DFT results

- LaPtSi (I41md): PBEsol with the coupling to phonons Sommerfeld coefficient γ 8.57 mJ/(mol K²)
- Sr₂CaGa₆ intermetallic (P6/mmm, hexagonal): r²SCAN, for the best-conducting or the mean polarisation (remark: above a zero of ε1 at 1.39 eV that is too damped to count) energy of the lowest plasmon for the best-conducting or the mean polarisation 12.05 eV
- LiAsO3 (Pnma): DFT-HSE06 calculated band gap 3.58 eV
- Ca₂GaSi₃ (calcium gallium silicide) (R3m, rhombohedral): DFT-PBEsol resistivity at 300 K of a square wire 8 nm wide 72.4 μΩ cm
- NaPtB (sodium platinum boride) (Cmce, orthorhombic): DFT-r2SCAN width of the hyperbolic range of photon energy 0.00 eV, chroma C* 14, lightness L* 75, redness a* -1, yellowness b* 14, least plasma energy over polarisations 2.07 eV
- LaMgSn2 (P4/mmm): DFT-r2SCAN volume 27.0 Å³/atom
- VCrB4 (R3m): DFT-PBEsol density 5.11 g/cm³, states at Fermi level 0.41 per eV per atom
- Bi2InAlSe5 (R3m): HSE06 with spin-orbit coupling share of the conduction edge's spins on one axis in HSE06 50 %, spin splitting at the conduction edge in HSE06 42 meV, band gap with spin-orbit coupling in HSE06 0.15 eV, spin splitting at the valence edge in HSE06 33 meV, Rashba coefficient of the conduction edge in HSE06 1.06 eV Å, overall share of the conduction edge's spins on one axis in HSE06 50 %
- Br₆Cs₂GeSn (P2₁/m, monoclinic): r²SCAN+rVV10 density 4.15 g/cm³, energy above competing phases 35 meV/atom, cohesive energy 3.08 eV/atom
- cadmium iodate (P2₁, monoclinic): DFT-r2SCAN net moment 0.00 μB/atom
- KZnAs (P63/mmc): r²SCAN+rVV10 with independent particles and HSE06's gap, at long wavelengths long-wave birefringence by independent particles 0.856, long-wave refractive index by independent particles 2.81
- SnBi2Po2Te2 (R-3m): r²SCAN+rVV10 calculated band gap 0.33 eV
- YbAg₂Si₂ (ytterbium silver silicide) (I4/mmm, tetragonal): PBEsol, Reuss's bound at 300 K Reuss bulk modulus at 300 K by PBEsol 92 GPa
- CaTaO2N (Cc): DFT-r2SCAN net moment 0.00 μB/atom
- Br₂CsH (Pnma, orthorhombic): r²SCAN+rVV10 net moment 0.00 μB/atom
- KTaSe₂ (potassium tantalum selenide) (P6₃/mmc, hexagonal): DFT-HSE06 calculated least direct gap 1.39 eV, density 7.00 g/cm³
- Lu₃In₃SnTe₇ (lutetium indium tin telluride) (R3, rhombohedral): r²SCAN, of the electrons alone, at long wavelengths birefringence 0.136, refractive index 3.692
- Lu(BF4)F2 (P-42m): DFT-r2SCAN energy of formation -3.66 eV/atom
- Na₄SrSb₂ (sodium strontium antimonide) (R3̄m, rhombohedral): DFT-HSE06 calculated least direct gap 1.35 eV
- AlSiSbTe (P3m1): DFT-r2SCAN net moment 0.00 μB/atom
- La₃Pt₄ intermetallic (R3̄, rhombohedral): DFT-r2SCAN energy of formation -1.23 eV/atom
- (H3O)LiSeO4 (Cc): DFT-r2SCAN net moment 0.00 μB/atom
- stannic oxide (C2/m, monoclinic): PBEsol, harmonic lowest optical phonon at Γ (negative if imaginary) by PBEsol 101 cm⁻¹, highest phonon at Γ without the LO shift by PBEsol 730 cm⁻¹, lowest phonon among the waves that double the cell (negative if imaginary) by PBEsol 36 cm⁻¹, most imaginary phonon (negative, or 0 if there is none) by PBEsol 0 cm⁻¹, top of the phonon spectrum by PBEsol 730 cm⁻¹, mean phonon frequency by PBEsol 367 cm⁻¹; vs experimental value: SnO2 (rutile, P42/mnm): highest zone-centre phonon 782 cm⁻¹ (single crystal, B2g, Raman active)
- AsSiTa (P4/nmm, tetragonal): DFT-PBEsol resistivity at 300 K of a square wire 8 nm wide 54.3 μΩ cm